Simulation summary

At the rev-vdW-DF2 level, an ordered monolayer of the sulfonic acid C8H18O3S (R-SO3H → RSO3* + H*, R = octyl, H* on a surface anion) on bare rutile GeO2(110) (4.2 molecules per nm², 3 per cell) (remark: sensitive to the slab's thickness; not every molecule is bonded to the surface) shows a N_gauche in the tails of 1 per cell, an average number of bonds anchoring the adsorbate to the surface of 1.33 per molecule and an average O–Ge bond length (molecule–surface) of 2.04 Å. At the HSE06 level, F at an interstitial site paired with F at an interstitial site in IGZO in P2/m (with its cations ordered, net spin 1 μB at charge -1 and 0 μB at charge -2, in a metastable form at charge -2) (remark: one charge is never the lowest (negative U)) shows a (-/2-) defect level above the top of the valence band of 1.84 eV and a (-/2-) defect level below the bottom of the conduction band of 1.18 eV. According to HSE06 on r2SCAN geometries, an In atom (bonded to 5 O and 1 H; to 6 O without the defect; 1.89 Å from the defect) at an O vacancy with one H 4.1 Å away (charge -1; as H on metal; the missing O was bonded to 3 In and 1 Ga; the metals nearest to the vacant site are In at 1.6 Å, In at 1.7 Å, In at 2.5 Å, In at 3.3 Å and In at 3.4 Å) in amorphous In-Ga-Zn oxide (In:Ga:Zn = 4:1:1) (remark: such values missed their lab check, which had only other elements; a learned potential made the glass; it may ionize in a larger cell; metals trap two of the electrons, and in HSE06 such forms are almost never as stable as charge +1) has a ¹¹⁵In NQCC (C_Q) of 126 MHz. According to HSE06 ΔSCF on r2SCAN+rVV10 geometries, an O atom (bonded to O and 3 Ti of the surface) of adsorbed atomic O on hydroxyl-covered anatase TiO2(001) with a terminal OH density of 4.7 × 10¹⁴ cm⁻² (coverage 0.78 per nm²) (remark: not checked against measurements; the real surface's full reconstruction is left out; a bond of the surface opens; less sure, as electrons probably drifted into a level that the hole pulls down) has an O 1s BE shift from O with 2 bonded H neighbors in H2O vapor of -1.41 eV. At the r2SCAN level, KTO in Pm-3m (cubic perovskite structure, in shear on (001) along [110], other stresses relaxed) (remark: past the first instability in r2SCAN) shows a shear-induced dilatation at 28% shear strain of 0.0 %, a shear-induced dilatation at 31.5% shear strain of 0.3 %, a shear-induced dilatation at 35% shear strain of 0.7 %, a shear-induced dilatation at 38.5% shear strain of 1.5 %, a shear-induced dilatation at 42% shear strain of 2.6 % and a shear-induced dilatation at 45.5% shear strain of 4.0 %. At the rev-vdW-DF2 level, an ordered monolayer of the thiol C18H38S (R-SH → RS* + H*, R = octadecyl, H* on a surface anion) on bare RuO2(110) (2.55 molecules per nm², 1 per cell) (remark: this kind of calculation missed its lab check; r2SCAN+rVV10's magnetism here may be an artefact; such tilts were far too large; without spin, though the layer may be magnetic) shows a chain tilt angle from the surface normal of 64 deg. According to ωB97M-V//r2SCAN+rVV10, the reaction O-HfCl3* + H2O → O-HfCl2(OH)* + HCl (co-reactant's ligand exchange; following O-H* + HfCl4 → O-HfCl3* + HCl; the grafted Hf is bonded to two O and one OH of the surface) on amorphous Ta2O5 with an areal OH density of 4.7 groups/nm² (1.27 nm² cell) (remark: r2SCAN+rVV10 missed its lab check on barriers; a lower path may exist; one patch of a glass that a learned potential made; other bonds change too; the barrier may be largely the molecule's release from another site) has a ΔE‡ (largest minimum-to-saddle-point energy rise) of 1.03 eV and an apparent barrier referenced to separated reactants of 0.07 eV. At the r2SCAN+rVV10 level, the reaction Zn-O + HF → Zn-F + H-O of one molecule with one Zn-O bond in amorphous ZnSnO3 (at one 2 Å bond picked for a low transition state and for a low product, with the attacked Zn bonded to 4 O, and the leaving O to 1 Zn and 2 Sn at angles of 102° and 117° to the bond, in the product) (remark: a learned potential made the glass; other bonds change too; the molecule falls apart with no barrier; the attacked bond doesn't fully break) shows a Zn–O distance (attacked atom to leaving atom) of 2.03 Å, a distance between the attacked Zn and the F of the molecule of 2.21 Å, a distance between the attacking molecule's fluorine and the transferring hydrogen of 2.27 Å and a leaving O–transferred H separation of 0.98 Å. At the r2SCAN on HSE06 geometries level, a F dopant on an O site paired with a Ti dopant on a Hf site in m-hafnia (charge -1, spin 1, on the O site with 3 Hf at a mean 2.08 Å, about C1 symmetry, nucleus: Hf with 7 O at 2.06 to 2.25 Å, 4.0 Å from the atom with the most spin) (remark: hardly checked against measurements for such a metal; the isotropic part lacks core polarization) shows a Hf-177 isotropic HFCC of 2.74 MHz and a ¹⁷⁷Hf dipolar HFC A_dip (A∥ = A_iso + 2A_dip) of 0.22 MHz. According to r2SCAN+rVV10, the polar Pca2₁ phase of Hf0.5Zr0.5O2 with 3.12 cat.% Sc and 3.12 cat.% P (stress-free, one quasi-random Hf15Zr15ScPO64 cell, uniform polarization reversal through the tetragonal structure) (remark: the tetragonal structure is distorted) has a volume per cation at the transition state of 33.65 Å^3 and a theoretical E_g (at the transition state) of 4.28 eV. At the r2SCAN+rVV10 level, a lone Al ad-atom directly on TaC(100), with no layer in between shows a nearest-neighbor C distance at the lowest-energy site of 1.99 Å, an adatom z coordinate at its ground-state site, with the clean surface's topmost atom at z = 0 of 1.89 Å, a Bader charge at the most stable site of 0.62 e and an adatom local spin magnetic moment, magnitude, by Hirshfeld analysis at the energetically most favourable site of 0.00 μB. According to PBEsol + non-self-consistent spin-orbit coupling on rescaled r2SCAN geometries, a freestanding 2.06-nm-thick (0001)-oriented thin film of Pd2Al3 in P-3m1 (20 atomic layers, both faces Al-terminated and cut 1.02 Å above the next Pd layer, 300 K, current along [1-100]) (remark: not checked against measurements) has a ballistic Landauer conductance per unit width at μ − E_F = -0.2 eV of 14.9 G₀/nm, a ballistic Landauer conductance per unit width at μ − E_F = -0.1 eV of 14.1 G₀/nm, a ballistic Landauer conductance per unit width at μ − E_F = +0.1 eV of 13.9 G₀/nm and a ballistic Landauer conductance per unit width at μ − E_F = +0.2 eV of 14.0 G₀/nm. According to r2SCAN, an O atom (bonded to 1 Ga and 3 Zn; to 1 Ga and 2 Zn without the defect; 3.02 Å from the defect) at interstitial H (charge -1; as H on metal; nearest metals Zn at 1.7 Å, Zn at 1.7 Å, Zn at 2.8 Å, Zn at 3.1 Å and Ga at 3.2 Å) in amorphous Ga-Zn oxide (Ga:Zn = 1:1) (remark: such values missed their lab check; a learned potential made the glass; usually not the lowest form at this charge; the sign means little, as η is near 1) has an oxygen-17 quadrupolar coupling C_Q of -3.02 MHz and an EFG asymmetry parameter η of 0.98. At the rev-vdW-DF2 level, the band of the bend of OH bonded to two Al (one mode per cell) at the reacting site after the step O-MoCl4* + H2O → O-MoCl3(OH)* + HCl (earlier: MoCl5 binds at O-H and loses Cl as HCl) on (0001)-oriented α-Al2O3 with a hydroxylated surface (15.3 bridging OH sites/nm²) (1.4 nm² cell) (remark: not checked against measurements; the product may have lower forms) shows an integrated IR absorption intensity per cell, polarised along the surface normal of 13 km/mol. At the optB88-vdW//rev-vdW-DF2 level, the reaction Al(C2H5)2(Cp)* → Al(C2H5)(Cp)* + C2H5* on Al/Rh-terminated RhAl(110) (remark: the same calculation in rev-vdW-DF2 missed its lab check; an adsorbate's ring lies on the surface, and has nearly left its metal) shows a transition-state energy relative to the adsorbed reactant of 0.28 eV. According to vdW-DF2, PH3 on clean Ni(100) (coverage 1.04 per nm², reacted: split into P (on Ni) and 3 × H (on Ni), 3 P-H bonds opened) (remark: the same calculation in r2SCAN+rVV10 missed its lab check; other products may be lower) has a reactive adsorption energy from the gas (negative if exothermic) of -2.31 eV. According to harmonic transition-state theory on RPBE//rev-vdW-DF2, Si3H8(ads) → SiH3SiHSiH3(ads) + H(ads) on Si-terminated TaSi2(10-12), CH3O-precovered at 7.9 nm⁻² (1.53 nm² cell) (remark: the layer has a lower arrangement that the search missed; the surface itself rearranges; counts from the reactant's rearranged layer; the top may be too high, as its layer is in a higher form than the reactant's; the search may have missed a lower arrangement of the layer; may include a further rebuilding of the surface; getting through the layer probably has a higher barrier; only an estimate, as no saddle converged; further bonds break past the saddle) has a decadic logarithm of the reactive sticking coefficient at 300 °C in the absence of blocking by the layer of -31.5. According to rev-vdW-DF2, an ordered monolayer of the thiol C12H10S (R-SH → RS* + ½ H2, R = biphenyl-4-yl) on bare Ir(111) (3.93 molecules per nm², 2 per cell) (remark: this kind of calculation missed its lab check; such tilts were far too large) has a tail tilt ⟨θ⟩ from the surface normal of 30 deg. According to PBEsol ΔSCF on r2SCAN+rVV10 geometries, a Cl atom (bonded to Ga of the surface) of reacted SiH2Cl2 (split into ClH2Si (on As) and Cl (on Ga)) on bare In0.5Ga0.5As(110) (coverage 0.69 per nm²) (remark: its lab check passed, but had no case like this; the alloy is an ordered stand-in; other products may be lower) has a binding energy E_b of the chlorine 2p3/2 level with respect to the vacuum level of the surface without adsorbates (calibrated to one measured line) of 202.81 eV. According to RPBE, regular Si–O bond, near-interface, SiO2 on Si0.5Ge0.5(001), strained to Si (0.8 Å into the amorphous SiO2 from interface 1, total charge 0, reaction: Si-O + H2 → Si-H + H-O) (remark: one path at one site in one model; not checked against measurements) has an energy of the initial state with respect to the neutral site plus free H2 of 0.15 eV, a TS energy referenced to the separated reactants, neutral site and gas-phase H2 of 3.18 eV and a FS energy referenced to the separated reactants, neutral site and gas-phase H2 of 2.54 eV. According to r2SCAN+rVV10, polar orthorhombic (Pca21) HfO2 with Ho on 12.5% of the cation sites and compensating vacancies on 3.12% of the O sites (stress-free, one quasi-random Hf28Ho4O62 cell, uniform polarization reversal with the polar and spacer layers swapping roles) (remark: not checked against measurements) has a polarization reversal barrier of 50.3 meV per formula unit, a ΔE(reversed − initial), same dopant site occupancy of 41.1 meV per formula unit and a half of the polarisation reversal 2P_s along the c-axis of 43.5 μC/cm2. At the rev-vdW-DF2 level, the band of the umbrella of SiH3 bonded to Ge (one mode per cell) at the reacting site after the step SiH4(g) → SiH3* + H* (at the two atoms of one dimer (bare Ge and bare Ge)) on Cl/Ge(001)-(2×1) (fully covered apart from the reacting sites) (2.6 nm² cell) (remark: not checked against measurements; the product may have lower forms) shows an integrated IR absorption intensity per cell, polarised along the surface normal of 74 km/mol. At the HSE06 on r2SCAN geometries level, a Zn atom (bonded to 4 O; 3.37 Å from the defect) at interstitial H (charge -1; as a hydroxyl; nearest metals In at 2.6 Å, Zn at 2.7 Å, In at 2.7 Å, Zn at 2.9 Å and Zn at 2.9 Å) in amorphous In-Zn-O with In:Zn = 1:3 (remark: such values missed their lab check; a learned potential made the glass; it may ionize in a larger cell; metals trap two of the electrons, and in HSE06 such forms are almost never as stable as charge +1; includes a lasting rearrangement of the glass) shows a nuclear quadrupole coupling constant C_Q of ⁶⁷Zn of 43.5 MHz. At the B2GP-PLYP-D3(BJ)//ωB97X-D3(BJ) level, gaseous SbH(NEtMe)2 (name: bis(ethylmethylamido)hydridoantimony) (remark: not checked against measurements) shows a first vertical ionization energy of 7.46 eV and an IE_ad of 7.09 eV. According to LAK on r2SCAN geometries, an In atom (with a share of the trapped electrons; neighbours O at 2.20, 2.28, 2.29 and 2.38 Å; H at 1.83 Å; nearest metal Ga at 2.63 Å; 1.83 Å from the defect) at an O vacancy with one H 2.8 Å away (charge -1; as H on metal; the missing O was bonded to 1 In, 1 Ga and 2 Zn; the metals nearest to the vacant site are Ga at 1.5 Å, In at 1.8 Å, Zn at 2.7 Å, Zn at 2.9 Å and Zn at 3.0 Å) in amorphous In-Ga-Zn oxide (In:Ga:Zn = 3:1:2) (remark: such values missed their lab check, which had only other elements; a learned potential made the glass; it may ionize in a larger cell; metals trap two of the electrons, and in HSE06 such forms are almost never as stable as charge +1) has a ¹¹⁵In NQCC (C_Q) of -364 MHz and an EFG asymmetry parameter η of 0.53. According to PBEsol, the P21/c monoclinic phase of HfO2 with Lu dopants at 6.25% of cation sites and charge-neutralizing O vacancies at 1.56% of sites (clamped to the polar phase's (111) plane at 0% biaxial strain, in its own lowest orientation, one quasi-random Hf30Lu2O63 cell) (remark: not checked against measurements; the monoclinic phase is strongly distorted) has an orientationally averaged static dielectric constant, clamped cell of 25.5, a static permittivity normal to the film at fixed strain, with its long axis at about 55° to the film's normal, its twofold axis at about 55° to the film's normal and the normal within its acute angle of 22.3, a mean electronic dielectric constant of 4.89, a minimum principal static dielectric constant (clamped, constant strain) of 16.3, an intermediate principal clamped static permittivity ε^S of 22.9 and a highest principal static relative permittivity at constant strain of 37.2. According to r2SCAN with a full core hole, an O atom (neighbours Zn at 1.93 Å (which has 4 O), Zn at 2.04 Å (4 O), In at 2.21 Å (5 O), In at 2.47 Å (6 O); 2.46 Å from the defect) at an O vacancy (charge 0; the missing O was bonded to 2 In and 2 Zn; nearest metals Zn at 1.7 Å, In at 1.8 Å, In at 2.1 Å, Zn at 2.3 Å and Zn at 3.0 Å) in amorphous In-Zn oxide (In:Zn = 1:1) (remark: such values missed their lab check; a learned potential made the glass) has a shift in the O K-edge absorption threshold with respect to the same atom without the defect of -0.14 eV and a centre-of-gravity shift of the O K-edge absorption spectrum with respect to the same atom in the defect-free cell of -0.16 eV. According to HSE06 at r2SCAN's lattice, a Mn dopant on a Ga site paired with Be at an interstitial site in hexagonal gallium nitride (charge +1, Cs symmetry, local vibrational mode: the highest of 7) has a wave number within the harmonic approximation of 870 1/cm. According to LAK on r2SCAN geometries, an O atom (bonded to 3 Ga; 2.93 Å from the defect) at an O vacancy holding two H (charge +2; as one H on metal and a hydroxyl; the missing O was bonded to 2 Ga and 1 Zn; nearest metals Ga at 1.8 Å, Ga at 1.9 Å, Zn at 3.2 Å, Ga at 3.4 Å and Ga at 3.5 Å) in amorphous Ga-Zn-O with Ga:Zn = 2:1 (remark: such values missed their lab check; a learned potential made the glass) has an oxygen-17 quadrupolar coupling C_Q of 4.68 MHz. According to rev-vdW-DF2//r2SCAN+rVV10, the etch reaction LaCl3(s) + en(g) → LaCl3(en)(g) (en = ethylenediamine) of LaCl3 bulk phase in P63/m (remark: only r2SCAN+rVV10 has a lab check's verdict) has a net reaction energy per atom removed of 1.19 eV. At the DD-r2SCAN + one-dimensional multiphonon theory with HSE06 coupling level, F on O's site next to a vacancy of Ga in beta-Ga2O3 in C2/m (on the Ga site with 4 O neighbours at a mean 1.84 Å and the O site with 3 Ga neighbours at a mean 1.91 Å, net spin 3 μB at charge +1 and 2 μB at charge 0, in a metastable form at charge +1) (remark: the host also self-traps holes; from an extrapolated curve; such values missed their lab check badly, and real capture can be far faster) shows a direct MPE hole capture cross section at room temperature (initial charge 0) of 1.1e-14 cm². According to HSE06 ΔSCF on r2SCAN geometries, a Zn atom (neighbours O at 1.93, 1.94, 1.98 and 2.43 Å; nearest metal Zn at 2.92 Å; 3.85 Å from the defect) at an O vacancy (charge +2; the missing O was bonded to 3 In and 1 Zn; nearest metals Zn at 2.1 Å, In at 2.2 Å, In at 2.4 Å, In at 2.6 Å and In at 3.5 Å) in a-In–Ga–Zn–O with cation ratio In:Ga:Zn = 2:1:3 (remark: not checked against measurements; a learned potential made the glass; includes a lasting rearrangement of the glass; without the cell's charged background, about 0.2 eV higher per unit of positive charge) has a Zn 2p XPS binding energy shift vs. the mean over Zn atoms in the defect-free film of 0.39 eV.